We ran HSE06 on TaTe₅ [Cmcm, #63] and found that its theoretical energy band gap is 0.00 eV.